First-principles data

compound, system, method, remark, result
amorphous InGaZnO4, "Ga atom (bonded to 4 O; 3.82 Å from the defect) at an O vacancy holding one H (charge +1; as H on metal; the missing O was bonded to 3 In and 1 Ga; nearest metals In at 2.1 Å, In at 2.2 Å, Ga at 2.3 Å, In at 2.3 Å and Ga at 3.3 Å)", DFT (r2SCAN), such values missed their lab check; a learned potential made the glass, quadrupole interaction constant C_Q of the ⁷¹Ga nucleus 24.8 MHz; quadrupolar asymmetry parameter ηQ 0.76
amorphous Ga2O3, "Ga atom (bonded to 4 O at 1.83 to 1.89 Å) (the higher in coupling of 2 such), undefected host, quenched structure no. 2", DFT (r2SCAN), such values missed their lab check; a learned potential made the glass, quadrupole interaction constant C_Q of the ⁷¹Ga nucleus 18.1 MHz; quadrupolar asymmetry parameter ηQ 0.20
amorphous GaZnO_x (Ga/Zn = 1/2), "Ga atom (bonded to 4 O at 1.82 to 1.89 Å), undefected host, quenched structure no. 2", DFT (r2SCAN), such values missed their lab check; a learned potential made the glass, quadrupole interaction constant C_Q of the ⁷¹Ga nucleus -10.9 MHz; quadrupolar asymmetry parameter ηQ 0.59
amorphous InGaO_x (In/Ga = 3/1), "Ga atom (bonded to 4 O; 3.39 Å from the defect) at an O vacancy (charge +2; the missing O was bonded to 2 In and 1 Ga; nearest metals In at 2.4 Å, In at 2.5 Å, Ga at 3.0 Å, In at 3.2 Å and Ga at 3.4 Å)", DFT (r2SCAN), such values missed their lab check; a learned potential made the glass, quadrupole interaction constant C_Q of the ⁷¹Ga nucleus -15.2 MHz; quadrupolar asymmetry parameter ηQ 0.72
"amorphous mixed oxide of indium, gallium and zinc in the atomic proportions 1:3:2", "Ga atom (bonded to 4 O at 1.82 to 1.88 Å), undefected host, quenched structure no. 1", HSE06 on r2SCAN geometries, "such values missed their lab check; a learned potential made the glass; the sign means little, as η is near 1", quadrupole interaction constant C_Q of the ⁷¹Ga nucleus -15.4 MHz
amorphous In-Ga oxide (In:Ga = 1:1), "Ga atom (bonded to 6 O; 3.94 Å from the defect) at an O vacancy holding one H (charge +1; as H on metal; the missing O was bonded to 3 In and 1 Ga; nearest metals Ga at 1.9 Å, In at 2.2 Å, In at 2.5 Å, In at 2.8 Å and In at 3.2 Å)", LAK on r2SCAN geometries, such values missed their lab check; a learned potential made the glass, quadrupole interaction constant C_Q of the ⁷¹Ga nucleus -15.2 MHz
amorphous In-Ga-Zn oxide (In:Ga:Zn = 4:2:3), "Ga atom (bonded to 4 O; 2.62 Å from the defect) at interstitial H (charge +1; as a hydroxyl; nearest metals Zn at 2.4 Å, Zn at 2.5 Å, Ga at 2.6 Å, In at 2.7 Å and In at 2.8 Å)", DFT (r2SCAN), such values missed their lab check; a learned potential made the glass, quadrupole interaction constant C_Q of the ⁷¹Ga nucleus 9.8 MHz; quadrupolar asymmetry parameter ηQ 0.31
amorphous InGaO_x (In/Ga = 1/2), "Ga atom (bonded to 5 O; 3.78 Å from the defect) at an O vacancy (charge +2; the missing O was bonded to 2 In and 1 Ga; nearest metals Ga at 2.1 Å, In at 2.4 Å, In at 2.7 Å, Ga at 3.0 Å and Ga at 3.4 Å)", HSE06 on r2SCAN geometries, such values missed their lab check; a learned potential made the glass, quadrupole interaction constant C_Q of the ⁷¹Ga nucleus 19.1 MHz
"amorphous mixed oxide of indium, gallium and zinc in the atomic proportions 1:1:2", "Ga atom (bonded to 4 O; 2.78 Å from the defect) at interstitial H (charge -1; as a hydroxyl; nearest metals Zn at 2.4 Å, Zn at 2.4 Å, Zn at 2.5 Å, Ga at 2.8 Å and In at 3.0 Å)", DFT (r2SCAN), "such values missed their lab check; a learned potential made the glass; it may ionize in a larger cell; metals trap two of the electrons, and in HSE06 such forms are almost never as stable as charge +1", quadrupole interaction constant C_Q of the ⁷¹Ga nucleus 6.5 MHz; quadrupolar asymmetry parameter ηQ 0.88